We ran DFT-PBEsol on Al$_3$Ag$_2$Ba (P6/mmm) and found that its volume is 20.9 Å³ per atom.
We ran DFT (r2SCAN) on VGeBi (I4mm) and found that its volume is 19.5 Å³ per atom.